r2SCAN predicts that the (01-12) surface of YAB (YAl3(BO3)4) (R32) (ending in O over AlBO (out of YAlB2O2), O and O, from the bulk band edges) has an ionization potential of 7.69 eV.
HSE06 predicts that the (-111) surface of BaSb2F12 (P-1) (ending in F over half a plane of F, F, Sb, F, 2 F and Ba, from the bulk band edges) has an ionization potential of 11.95 eV.
r2SCAN+rVV10 predicts that the (100) surface of Ag2CdGeTe2Se2 (C2) (ending in half a plane of Ag over Te, from the bulk band edges) has an ionization potential of 4.96 eV.
HSE06 gives the (11-2) surface plane of Cu2MgSiSeS3 (No. 8) (Cu-terminated, with S beneath, from the bulk band edges) an ionization potential of 5.87 eV.
HSE06 gives the (110) surface plane of CuGaSiSe4 (No. 82) (CuGaSe2-terminated, with SiSe2 beneath, from the bulk band edges) an ionization potential of 6.70 eV.
HSE06 gives the (22-1) surface plane of magnesium wolframate (No. 13) (terminated by 0.5 O (out of MgWO4), with MgWO3.5 (out of MgWO4) and MgWO4 beneath, from the bulk band edges) an ionization potential of 9.20 eV.
HSE06 gives the (110) surface plane of KNaGeO3 (No. 33) (Na-terminated, with KO beneath, from the bulk band edges) an ionization potential of 5.61 eV.
HSE06 gives the (001) surface plane of Cd2Sn2As3P (No. 5) (terminated by a half-occupied layer of As, with Cd beneath, from the bulk band edges) an ionization potential of 4.87 eV.
r2SCAN+rVV10 gives the (001) surface plane of Pb2PdBr6 (No. 14) (Br-terminated, with Br and Pb beneath, from the bulk band edges) an ionization potential of 6.15 eV.
HSE06 predicts that the (001) surface plane of C2H8Br3CuNO (No. 2) (Br-terminated, with H and Cu beneath, from the bulk band edges) has an ionization potential of 7.30 eV.
HSE06 gives the (111) surface plane of Ag2CdSiTeS3 (No. 8) (S-terminated, with Si beneath, from the bulk band edges) an ionization potential of 5.77 eV.
r2SCAN gives the (001) surface of YScO3 (Pnma) (ending in 2 O over O, from the bulk band edges) an ionization potential of 6.10 eV.
HSE06 predicts that the (01-12) surface of CaMg3(CO3)4 (R32) (ending in half a plane of O over MgC, half a plane of O and O, from the bulk band edges) has an ionization potential of 7.60 eV.
HSE06 gives the (11-1) surface plane of LuBiO3 (No. 15) (O-terminated, with BiO beneath, from the bulk band edges) an ionization potential of 7.61 eV.
HSE06 gives the (01-15) surface plane of delafossite copper tantalum nitride (terminated by a half-occupied layer of Cu, with TaN2 beneath, from the bulk band edges) an ionization potential of 5.07 eV.
r2SCAN gives the (101) surface plane of AgNb3O8 (No. 72) (terminated by a half-occupied layer of O, with 2 O beneath, from the bulk band edges) an ionization potential of 6.96 eV.